{"compound": "monoclinic HfO2", "space_group": "P21/c", "system": "(In(Hf) + Ta(Hf)) complex, charge -1, spin 1/2, about C1 symmetry, nucleus: Hf with 7 O at 2.04 to 2.24 Å, 3.41 Å from the atom with the most spin", "method": "DD-PBE0 on HSE06 geometries", "remark": "hardly checked against measurements for such a metal; the isotropic part lacks core polarization", "isotropic ¹⁷⁷Hf hyperfine coupling a [MHz]": 23.8, "axial ¹⁷⁷Hf hyperfine coupling b (A∥ = a + 2b) [MHz]": -0.48}
{"compound": "HfZrO4", "space_group": "Pc", "system": "Al on Zr's site next to La on Zr's site, polar orthorhombic phase, Hf and Zr in alternate (001) planes, charge -1, spin 1/2, about C1 symmetry, nucleus: Hf with 7 O at 2.05 to 2.21 Å, 2.21 Å from the atom with the most spin", "method": "HSE06", "remark": "this charge is never the stable one; the isotropic part lacks core polarization", "isotropic ¹⁷⁷Hf hyperfine coupling a [MHz]": -23.3, "axial ¹⁷⁷Hf hyperfine coupling b (A∥ = a + 2b) [MHz]": -0.68}